formula	symmetry	case	theory	remark	isotropic ¹³⁹La hyperfine coupling a [MHz]	axial ¹³⁹La hyperfine coupling b (A∥ = a + 2b) [MHz]
hexagonal La2O3	-	N_O-Hf_La associate, charge +1, spin 1/2, on the O site with 6 La at a mean 2.73 Å, about C1 symmetry, nucleus: La with 6 O at 2.36 to 2.71 Å and 1 N at 2.75 Å, 2.75 Å from the atom with the most spin	HSE06	this charge is never the stable one; the isotropic part lacks core polarization	-12.1	1.72
HfO2	Pca21	La on Hf's site next to Ta on Hf's site, charge -1, spin 1/2, about C1 symmetry, nucleus: La with 8 O at 2.21 to 2.89 Å, part of the defect, 3.57 Å from the atom with the most spin	HSE06	hardly checked against measurements for such a metal; the electron may be partly the host's own; the isotropic part lacks core polarization	-9.08	0.98
α-Al2O3	-	La_Al-F_O associate, charge 0, spin 1/2, about C1 symmetry, nucleus: La with 9 O at 2.15 to 3.05 Å and 1 F at 2.22 Å, part of the defect, 3.09 Å from the atom with the most spin	HSE06	this charge is never the stable one; the isotropic part lacks core polarization	362	37.8